DFT results

A gold-for-cadmium substitution in tetragonal KNaCdSnS4 (#82) (1 of 4 replaced) was studied in r2SCAN, where its ΔE_sub equals 2.00 eV.
Within r2SCAN, a tin-for-antimony substitution in tetragonal Sr2PtNSb (#123) (1 of 6 replaced) is found to have a ΔE_sub of 1.13 eV.
Within PBEsol, a magnesium-for-ruthenium substitution (site 1 of 3) in tetragonal Ru2Ge3 (1 of 16 replaced) is found to have a ΔE_sub of 2.76 eV.
A cadmium-for-calcium substitution (site 3 of 3) in 5H-CaAlSi (1 of 15 replaced) was studied in HSE06 (remark: doubtful), where its ΔE_sub equals 2.17 eV.
A silver-for-palladium substitution in trigonal Sc3Pd2Al3Si (#157) (1 of 12 replaced) was studied in PBEsol, where its ΔE_sub equals 1.43 eV.
Within HSE06, a fluorine-for-oxygen substitution (site 2 of 10) in triclinic TaNb3O10 (#1) (1 of 20 replaced) (remark: doubtful: it includes the strain energy of another functional's geometry) is found to have a ΔE_sub of -0.47 eV.
Au substituting for Co in BaLa2Co (R3m) (1 in 7) was studied in PET-OMat-S (machine-learned potential), where its ΔE_sub equals -1.21 eV.
An indium-for-mercury substitution in tetragonal HgZnSe2 (#122) (1 of 10 replaced) was studied in r2SCAN+SOC, where its ΔE_sub equals -0.16 eV.
Within optB88-vdW, a magnesium-for-cadmium substitution (site 4 of 6) in rhombohedral Cd6HgSe7 (#160) (1 of 18 replaced) (remark: doubtful: it includes the strain energy of another functional's geometry) is found to have a ΔE_sub of -1.55 eV.
Within r2SCAN, a titanium-for-niobium substitution in tetragonal NbW3 (#131) (1 of 8 replaced) is found to have a ΔE_sub of -0.10 eV.
Within optB88-vdW, a zirconium-for-aluminum substitution in trigonal Co2AlSi2 (#164) (1 of 9 replaced) (remark: doubtful: it includes the strain energy of another functional's geometry) is found to have a ΔE_sub of 0.83 eV.
Within PBEsol, a platinum-for-nickel substitution in hexagonal CoNiAl6 (#187) (1 of 4 replaced) is found to have a ΔE_sub of -0.82 eV.
A phosphorus-for-oxygen substitution in orthorhombic Ba3SiO (#74) (1 of 6 replaced) was studied in optB86b-vdW (remark: doubtful: it includes the strain energy of another functional's geometry), where its ΔE_sub equals 4.86 eV.
Within SevenNet-l3i5 (machine-learned potential), Se substituting for Br in Y2O2BrI (P4mm) (1 in 4) (remark: doubtful: it includes the strain energy of another functional's geometry) is found to have a ΔE_sub of 2.03 eV.
A cadmium-for-zinc substitution (site 4 of 5) in trigonal ZnO (zinc monoxide) (#156) (1 of 15 replaced) was studied in PBEsol, where its ΔE_sub equals 1.08 eV.
An antimony-for-bismuth substitution in tetragonal Ga3Bi (#99) (1 of 8 replaced) was studied in r2SCAN+SOC (remark: doubtful: it includes the strain energy of another functional's geometry), where its ΔE_sub equals -0.12 eV.
A phosphorus-for-selenium substitution in monoclinic MgCd5SeTe5 (#6) (1 of 4 replaced) was studied in HSE06 (remark: doubtful: it includes the strain energy of another functional's geometry), where its ΔE_sub equals 2.57 eV.
Within optB88-vdW, a zinc-for-aluminum substitution in cubic Sc3AlO (#221) (1 of 8 replaced) (remark: doubtful: it includes the strain energy of another functional's geometry) is found to have a ΔE_sub of 0.25 eV.
Within r2SCAN, a palladium-for-iridium substitution in rhombohedral IrCoNi2Al4 (#166) (1 of 4 replaced) is found to have a ΔE_sub of 0.42 eV.
Within rev-vdW-DF2, a calcium-for-hafnium substitution (4-fold site) in tetragonal Hf3Ge2 (#127) (1 of 18 replaced) (remark: doubtful: it includes the strain energy of another functional's geometry) is found to have a ΔE_sub of 1.39 eV.
A tin-for-zirconium substitution in pyrochlore-type lanthanum zirconium oxide (1 of 8 replaced) was studied in r2SCAN, where its ΔE_sub equals 5.48 eV.
Ni substituting for Pt in WPt4 (C2/m) (1 in 24) was studied in PET-OMat-S (machine-learned potential), where its ΔE_sub equals 0.11 eV.
A bismuth-for-mercury substitution (site 1 of 4) in monoclinic MgCd3Hg4Te8 (#6) (1 of 8 replaced) was studied in r2SCAN (remark: doubtful), where its ΔE_sub equals 1.27 eV.
A platinum-for-boron substitution in cubic AgBC4N4 (silver tetracyanoborate) (#215) (1 of 4 replaced) was studied in r2SCAN+rVV10, where its ΔE_sub equals 2.49 eV.
Within BEEF-vdW, a tin-for-gallium substitution (5-fold site) in orthorhombic SrPtCuGa2 (#67) (1 of 12 replaced) (remark: doubtful: it includes the strain energy of another functional's geometry) is found to have a ΔE_sub of 0.04 eV.
Within HSE06, a ruthenium-for-aluminum substitution in zinc aluminate spinel (1 of 8 replaced) is found to have a ΔE_sub of 5.89 eV.
A gallium-for-indium substitution in monoclinic Cu3In (#12) (1 of 8 replaced) was studied in SOGGA (remark: doubtful: it includes the strain energy of another functional's geometry), where its ΔE_sub equals -0.47 eV.
Within PBEsol, a manganese-for-chromium substitution in tetragonal Rb3CrO8 (#121) (1 of 4 replaced) (remark: doubtful) is found to have a ΔE_sub of 1.67 eV.
An arsenic-for-oxygen substitution (site 1 of 4) in monoclinic SrAl4O7 (strontium dialuminate) (#15) (1 of 28 replaced) was studied in r2SCAN+D3(BJ), where its ΔE_sub equals 7.96 eV.
An arsenic-for-aluminum substitution in B1 aluminium nitride (1 of 27 replaced) was studied in OFR2, where its ΔE_sub equals 6.54 eV.
An oxygen-for-nitrogen substitution (site 1 of 6) in monoclinic In5Al3N8 (#6) (1 of 16 replaced) was studied in SevenNet-0 (machine-learned potential), where its ΔE_sub equals -2.82 eV.
A bismuth-for-tellurium substitution in orthorhombic Cu3VSe2Te2 (#35) (1 of 8 replaced) was studied in LDA (remark: doubtful: it includes the strain energy of another functional's geometry), where its ΔE_sub equals 1.59 eV.